DFT results

compound & space group & system & functional & remark & result \\
\hline
Ru(0001), with a full layer of H in fcc hollows & - & N atom (in C3H2CoNO4; bonded to H, O and Co, and to Ru of the surface) of reacted Co(CO)3(NO) (turned into C3HCoNO4 (with H from the slab, on H and Ru)), coverage 0.99 per nm² & r²SCAN ΔSCF on r²SCAN+rVV10 geometries & not checked against measurements; other products may be lower & N 1s BE shift (adsorbate-free surface WF added, ref. N bound to O and Co in Co(CO)3(NO) gas) -4.25 eV; initial-state part of the N 1s shift (relative to N bonded to O and Co in gaseous Co(CO)3(NO), after adding the adsorbate-free surface's work function) -1.78 eV; final-state (screening) part of the N 1s shift (relative to N bonded to O and Co in gaseous Co(CO)3(NO), after adding the adsorbate-free surface's work function) -2.47 eV \\
amorphous indium gallium zinc oxide with an atomic ratio of In:Ga:Zn = 1:3:2 & - & Ga atom (bonded to 5 O; 3.80 Å from the defect) at an O vacancy holding two H (charge +2; as one H on metal and a hydroxyl; the missing O was bonded to 1 Ga and 3 Zn; nearest metals Ga at 1.7 Å, Zn at 2.1 Å, Zn at 2.2 Å, Zn at 2.7 Å and Ga at 3.0 Å) & HSE06 on r²SCAN geometries & such values missed their lab check; a learned potential made the glass; includes a lasting rearrangement of the glass & nuclear quadrupole coupling constant C_Q of ⁷¹Ga -17.7 MHz \\
the gas-phase reaction ZrF4(NCMe) → ZrF4 + MeCN & - & NCMe: acetonitrile & a collision-limit estimate on PBE0-D3(BJ) & not checked against measurements & log10 of an upper bound on the high-pressure rate constant in s⁻¹ at 200 °C 9.2; log10 of an upper bound on the high-pressure rate constant in s⁻¹ at 300 °C 10.5; log10 of an upper bound on the high-pressure rate constant in s⁻¹ at 400 °C 11.5 \\
cleavage of the Ge–O bond by HCl in water for the Ge(OH)3-OSi(OH)3 cluster model of oxidized SiGe & - & 3 further explicit waters, etchant at 1 mol/L, its parts already together, associative path & ωB97M-V/C-PCM//B3LYP-D4 & this method missed its lab check & largest free energy barrier at 25 °C measured from the reactants or any preceding minimum 16.8 kJ/mol; log10 of the Eyring rate constant per bond (s⁻¹) at 25 °C and 1 M preassociated etchant 9.9 \\
Sn at the Σ17 (530)[001] symmetric tilt boundary in bcc Mo & - & substituting for Mo 0.5 Å from the boundary plane, one solute atom per 0.87 nm² & r2SCAN & this method missed its lab check & segregation energy relative to a substitutional site in bulk Mo (negative = favorable segregation) -0.32 eV \\
second transition state for Si–N bond cleavage in Si(CH3)(OH)2-NHSiH3 (SiCN cluster model) by H3PO4 in aqueous solution & - & 3 further explicit waters, etchant at 1 mol/L, associative path; at this point: Si-N breaks & ωB97M-V/SMD//B3LYP-D4 & - & Si-N Wiberg bond order (bond to the leaving group) 0.17; net atomic charge of the silicon centre from intrinsic atomic orbitals 1.79 e; intrinsic atomic orbital (IAO) charge of the departing nitrogen -0.99 e \\
clean copper (111) surface & - & reaction MeSO3H → O3SMe* + H* (by O-H scission; MeSO3H = methanesulfonic acid), 0.88 nm² cell & rev-vdW-DF2//r²SCAN+rVV10 & not checked against measurements & energy of the adsorbed products relative to the separated reactants, with surface annealing -1.12 eV \\
HfO2 (polar orthorhombic, No. 29) doped with In and Ta on 3.12% and 3.12% of the cation sites respectively & - & stress-free, one quasi-random Hf30InTaO64 cell, uniform polarization reversal with the polar and spacer layers swapping roles & r2SCAN & the same calculation in r2SCAN+rVV10 missed its lab check; real films switch at far lower fields & intrinsic coercive field from the maximum slope of the switching path, forward 19.0 MV/cm; intrinsic coercive field from the maximum slope of the switching path, backward 18.6 MV/cm \\
amorphous fluorinated silicon oxide (SiOF) with 7 at.% fluorine (simulation cell Si36F8O68) & - & one HCl molecule, at one cell's bottleneck, in a ring of 11 Si and 11 O atoms, centred 2.2 Å from the nearest atom of the undisturbed glass, closest contact H to F 2.31 Å & transition-state theory on r²SCAN+rVV10 & not checked against measurements; the glass is a bond-switching model; uncertain by an order of magnitude or more; a real film may be far more permeable & common logarithm of that cell's permeation coefficient in mol/(m s Pa) for a dilute gas at 200 °C -21.9; common logarithm of that cell's permeation coefficient in mol/(m s Pa) for a dilute gas at 400 °C -19.8; common logarithm of that cell's permeation coefficient in mol/(m s Pa) for a dilute gas at 900 °C -17.6 \\
amorphous ternary oxide containing indium and gallium in a mole ratio of 2 to 1 & - & In atom (neighbours O at 2.11, 2.13, 2.13 and 2.19 Å; nearest metal In at 3.25 Å; 2.06 Å from the defect) with the most spin in its sphere at an O vacancy (charge +1; the missing O was bonded to 4 In; nearest metals In at 2.1 Å, In at 2.1 Å, In at 2.4 Å, In at 2.4 Å and Ga at 3.8 Å) & HSE06 on r²SCAN geometries & not checked against measurements; a learned potential made the glass; it may ionize in a larger cell; this method's Ga and In couplings were 30 to 70% too small in two measured radicals; the isotropic part lacks core polarization & isotropic hyperfine parameter a for In-115 1841 MHz; smallest-magnitude eigenvalue of the In-115 hyperfine matrix 1789 MHz; intermediate-magnitude principal value of the ¹¹⁵In hyperfine tensor 1791 MHz; largest-magnitude principal value of the ¹¹⁵In hyperfine tensor 1943 MHz \\
monoclinic HfO2 & P2_1/c & La–H complex (La(Hf)–H(i)), net spin 1 μB at charge +1 and 0 μB at charge 0, in a metastable form at charge 0 & HISS & such barriers missed their lab check, and real ones can be far lower & E_b,n (classical, CC diagram, q = +1 before capture) 1.65 eV \\
gas-phase reaction MoO2(NEtMe)2 → MoO2(NEtMe) + NEtMe & - & - & ωB97M(2)//PBE0-D3(BJ) & not checked against measurements & bond-breaking enthalpy at 298 K 330.1 kJ/mol \\
interstitial hydrogen in amorphous indium zinc oxide (In:Zn = 1:3) & - & mean over samples & HISS & a learned potential made the glass; not checked against measurements & (+1/-1) CTL below the CBM (minimum-energy site for each charge, hydridic H only at -1) -0.85 eV \\
TiO2:In,P (rutile, 1 In_Ti + 1 P_Ti in 8 f.u.) & - & lowest arrangement found, stress-free, space group Cm & HSE06 on r²SCAN+rVV10 geometries & not checked against measurements & theoretical band-gap energy 3.72 eV \\
zinc blende AlAs & - & Te-for-As substitution, in the growth that favours it most, with chemical potentials relative to the elements of -0.95 eV for Te and -1.25 eV for As & r²SCAN with HSE06 band edges + a hydrogenic model with r²SCAN's band mass & not checked against measurements & energy of formation for net charge 0 with the electron chemical potential at the VBM 1.14 eV \\
gaseous Mo(CO)5(CNMe) & - & name: pentacarbonyl(methyl isocyanide)molybdenum & ωB97X-D3(BJ) & - & min. Mo-C distance (centre to ligand) 2.029 Å; longest Mo(center)–C(ligand) distance 2.130 Å; smallest C–Mo–C bond angle 90 degrees; maximum C-Mo-C angle 180 degrees \\
neutral O atom interacting with a neutral Co atom in vacuum & - & lowest electronic state found, relative to the separate atoms & scalar-relativistic MP2 & not checked against measurements & E_int at R = 0.125 Å 10452.1 eV; E_int at R = 0.15 Å 7561.0 eV; E_int at R = 0.2 Å 4286.1 eV; E_int at R = 0.25 Å 2647.8 eV; E_int at R = 0.3 Å 1756.9 eV; E_int at R = 0.35 Å 1225.4 eV \\
an isolated pair of neutral Tl and Bi atoms & - & lowest electronic state found, relative to the separate atoms & scalar-relativistic Hartree-Fock & not checked against measurements; lacks spin-orbit coupling, which matters here & E_int at R = 2 Å 7.775 eV; E_int at R = 2.2 Å 3.414 eV; E_int at R = 2.4 Å 1.368 eV; E_int at R = 2.6 Å 0.421 eV \\
aqueous cleavage of the B-N bond of B(OH)2-NHBH2 (a cluster model of boron nitride) by water (helped by H3PO4) & - & 3 further explicit waters, etchant at 1 mol/L, associative path & r²SCAN-D4/SMD//B3LYP-D4 & this method missed its lab check & largest free energy barrier at 25 °C measured from the reactants or any preceding minimum 65.9 kJ/mol; log10 k (Eyring, per bond, k in s⁻¹, 25 °C, 1 M etchant) 1.2 \\
the reaction Al(CH3)Cl* → Al(CH3)* + Cl* on Rh(211) & - & - & optB88-vdW//rev-vdW-DF2 & this method puts whole depositions too far uphill & ΔE of reaction with adsorbates at infinite separation -0.53 eV \\
reaction Ir(hfac)* + H* → Ir* + Hhfac* on Ir(211) & - & Hhfac: hexafluoroacetylacetone (enol), hfac: hexafluoroacetylacetonate & rev-vdW-DF2 & the saddle is only one stage's, and another may be higher; DFT didn't follow the whole path & length of the breaking Ir-C bond in the transition state 3.11 Å; d_TS(O-H), forming bond 0.98 Å; transition-state imaginary-mode wavenumber with immobile slab atoms, sign dropped 28 cm-1; net QTAIM charge on the adsorbate in the transition state -0.63 e; ΔE_ZPE‡ for the forward reaction 0.11 eV \\
gas-phase reaction e + TiF4(CO) → TiF3(CO) + F⁺ + 2e & - & - & ωB97M-V//ωB97X-D3(BJ) & not checked against measurements & thermodynamic threshold energy at 0 K 22.84 eV \\
polar o-phase (Pca21) ZrO2 (001) film with 6 layers of metal ions and vacuum on both sides & - & polar axis c, 1×2 cell, with 2 × (OH⁻ added on the positive face and H⁺ added on the negative face), doped with 2 N for O and 1 O vacancy per 53 Å² cell, dopants in the middle layers & PBEsol on r²SCAN+rVV10 geometries & not checked against measurements; the doped film is only metastable & dissolution energy of N from NH3 with formation of H2O 2.786 eV per N \\
amorphous In-Ga-Zn oxide (In:Ga:Zn = 2:2:1) & - & In atom (bonded to 5 O and 1 H; to 6 O without the defect; 1.98 Å from the defect) at interstitial H (charge -1; as H on metal; nearest metals In at 1.9 Å, In at 2.0 Å, Ga at 2.8 Å, Ga at 3.0 Å and In at 3.3 Å) & r2SCAN & such values missed their lab check, which had only other elements; a learned potential made the glass; usually not the lowest form at this charge & C_Q(¹¹⁵In) 253 MHz; quadrupolar asymmetry parameter η_Q 0.71 \\
O vacancy with 2 added H atoms near the amorphous HfO2/amorphous In2O3 interface & - & 1.3 Å into the amorphous In2O3 from interface 1 & HISS & one site in one model; a nearby site is lower; a lower state of another sort isn't counted; a lower structure may be missing; not checked against measurements & binding energy of 2 H relative to free atoms (positive = bound), in charge state +2 before and after 4.64 eV \\
butanal adsorbed on Si(100)-(2×1), with one H on each dimer atom & - & coverage 0.85 per nm², reacted: C4H9O (with H from the surface, on Si) & r²SCAN+rVV10 & not checked against measurements; other products may be lower & reactive chemisorption energy, gas-phase reference (negative = exothermic) -1.90 eV \\
β-Si3N4 & P6_3/m & interstitial Fe atom, charge -2, spin 1, about Cs symmetry & PBEsol on HSE06 geometries & - & total spin-up minus spin-down population of the Fe atoms 2.10 electrons; total spin-up minus spin-down population of the N atoms 0.08 electrons; total spin-up minus spin-down population of the Si atoms -0.17 electrons \\
F segregated to the coincidence interface between Mo(110) and Ru(0001) & - & one solute atom per 1.05 nm², matched at 15:16 surface cells, rotated by 24.7°, Ru strained by 3% and 0.9% & r2SCAN & this method missed its lab check; an idealized interface, with no sites tried inside the Ru & solute-induced change in the work of separation per solute atom in the Rice-Wang model, solute on the Ru side after fracture (negative = embrittling) -2.86 eV; change in ideal work of separation per area, solute remaining on the Ru surface -0.44 J m-2 \\
Si(001) with an overlayer of SiO2 (model 3) & - & O atom (bonded to 2 Si at 1.60 to 1.64 Å with an angle of 149°; 3.0 Å from the defect's centre; 4.2 Å into the amorphous SiO2 from the interface) at interstitial H (charge -1; 4.5 Å into the amorphous SiO2 from the interface) in a stack & HSE06 ΔSCF & atoms' shifts narrowly missed their lab check; one small model of the interface & E_B(O 1s, with defect) − E_B(O 1s, same atom without defect) -0.89 eV \\
aluminum–silicon co-doped tetragonal ZrO2 (P42/nmc), on 6.25% and 3.12% of cation sites respectively, with 1.56% of O sites vacant as compensation & - & stress-free, one quasi-random Zr29Al2SiO63 cell & r²SCAN+rVV10 & the tetragonal cell is distorted, and is tetragonal only on average & V per cation 33.24 Å^3 \\
quartz (SiO2) & P3_221 & B–vacancy complex (B(Si)–Va(O)), charge +1, C1 symmetry, local vibrational mode: the highest of 4, mainly a stretch of O-B & r2SCAN & - & fraction of the mode's kinetic energy localized on the defect's B atom 0.50; fraction of the mode's kinetic energy on one O atom 1.36 Å from the defect B atom 0.36; fraction of the mode's kinetic energy on one O atom 1.37 Å from the defect B atom 0.03; angle of the mode eigenvector to the crystallographic c axis at the defect's boron atom 49 degrees \\
CH3C adsorbed on Ni-terminated δ-Ni2Si(100) (axes b < a < c) & - & 1.05 nm² cell & rev-vdW-DF2 & - & work function at a coverage of 9.6 per nm² 3.43 eV; mean net charge per adsorbate from Bader analysis, coverage 9.6 per nm² -0.78 e \\